Crystal; Theory; Shortest distance across [Å]; Interface dipole [eV]
Pm-3m ScAl3(100) on P21/m In6S7(101); r2SCAN+rVV10; 2.47; -0.98
TaRu(110) on Te3SeO8(001); r2SCAN+rVV10; 1.80; -0.03